Calculated properties

We ran DFT (PBEsol) on the (101) surface of AuAlS2 (P42/m) (12.5 Å film) and found that its electron affinity is 3.91 eV.

We ran HSEsol on a (001) slab of titania (TiO2) (Pnma) (18.1 Å thin film) and found that its electron affinity is 3.57 eV. When TiO2 (phase not stated) is measured, the electron affinity is 4 eV.

When a (11-20) slab of KScO2 (P6_3/mmc) (8.0 Å thin film) is calculated with r²SCAN+D3(BJ), the electron affinity is 0.69 eV.

We ran r²SCAN+rVV10 on the (100) surface of Li2AgAsS4 (I-42m) (11.1 Å film) and found that its electron affinity is 4.54 eV.

We ran HSE06 hybrid DFT on a (110) slab of Pb2Ti3O8 (C2/m) (10.6 Å thin film) and found that its electron affinity is 2.37 eV.

We ran vdW-DF3-opt1 on the (110) surface of Sr2Ta2O7 (C2/m) (5.6 Å film) and found that its electron affinity is 2.79 eV.

When the (100) surface of Zr2N2O (I4/mmm) (12.0 Å film) is calculated with HLE16, the electron affinity is 3.85 eV.

We ran DFT (PBEsol) on a (100) slab of AlB5N6 (C2) (7.9 Å thin film) and found that its electron affinity is 4.80 eV.

We ran DFT-LDA on a (110) slab of α-PbO2-type stannic oxide (Pbcn) (3.7 Å thin film) and found that its electron affinity is 6.45 eV. Experiment gives SnO2 (P42/mnm) an electron affinity of 4.8 eV.

We ran HSE06 hybrid DFT on the (010) surface of BaVSn2F8 (P-1) (11.0 Å film) and found that its electron affinity is 2.00 eV.

We ran SOGGA on a (010) slab of ordered Ga0.8Al0.2P0.8Sb0.2 (Cm) (7.9 Å thin film) and found that its electron affinity is 4.14 eV.

We ran DFT (PBEsol) on a (10-10) slab of Ca2MgS3 (P-3m1) (10.1 Å thin film) and found that its electron affinity is 3.45 eV.

When a (101) slab of Sr2Sb2Te (I4/mmm) (16.6 Å thin film) is calculated with r²SCAN+SOC, the electron affinity is 2.58 eV.

We ran vdW-DF-cx on a nanosheet of HgPH3 (P2_1/m) (2-layer slab) and found that its electron affinity is 2.96 eV.

When a (110) slab of SrCaHgP2 (Cmc2_1) (12.3 Å thin film) is calculated with vdW-DF3-opt1, the electron affinity is 2.61 eV.

We ran TASK on a (11-20) slab of BeZn2Te3 (P3m1) (4.2 Å thin film) and found that its electron affinity is 2.22 eV.

We ran HISS on the (311) surface of Li2O (Fm-3m) (13.8 Å film) and found that its electron affinity is 1.08 eV.

When a (10-10) slab of mercury polonide (HgPo) (P3_121) (13.3 Å thin film) is calculated with rev-vdW-DF2, the electron affinity is 4.41 eV.

When a sheet of H3CdSI3 (P1) (4 layers) is calculated with r²SCAN+rVV10 (remark: doubtful), the electron affinity is 3.13 eV.

We ran HSE06 hybrid DFT on the (10-10) surface of Sn2NiF6 (P-3) (10.1 Å film) and found that its electron affinity is 2.76 eV.

We ran DFT-LDA on a (10-10) slab of beta-beryllium nitride (7.4 Å thin film) and found that its electron affinity is 1.56 eV.

We ran r2SCAN meta-GGA on the (100) surface of Hg2SnSiAs4 (I-4) (15.0 Å film) and found that its electron affinity is 4.22 eV.

We ran MS0 on a (100)-cut slab of TaAsO5 (around 10 Å in thickness, indices relative to the ordered structure's axes) and found that its electron affinity is 5.35 eV.

We ran WC on a (100) slab of Pb3S2Se (P2_1/m) (14.6 Å thin film) and found that its electron affinity is 3.84 eV.

We ran DFT (PBEsol) on the (100) surface of In4GaAs2Sb3 (Imm2) (8.9 Å film) and found that its electron affinity is 4.01 eV.

We ran rVV10 on a sheet of NaSnBr3 (Cmc21) (2 layers) and found that its electron affinity is 4.29 eV.

We ran r²SCAN+rVV10 on a (010) slab of wolframite-type gallium tantalate (P2/c) (11.2 Å thin film) and found that its electron affinity is 4.19 eV.

We ran HSE06+D3 on a nanosheet of Pd3V2S8 (P-3m1) (number of layers: 1) and found that its electron affinity is 4.79 eV.

When a nanosheet of Sn2HfSiO6 (R3) (4-layer slab) is calculated with rMS-RPBEl (remark: doubtful), the electron affinity is 2.12 eV.

When a (010) slab of Cs2Cd2SPo2 (C2/m) (9.4 Å thin film) is calculated with DFT (PBEsol), the electron affinity is 3.15 eV.

When a (110) slab of ordered InAs0.5Sb0.5 (I-42d) (6.7 Å thin film) is calculated with r2SCAN meta-GGA, the electron affinity is 4.40 eV.

When a (100) slab of LaInOSe2 (P4/nmm) (4.1 Å thin film) is calculated with DFT-LDA, the electron affinity is 3.83 eV.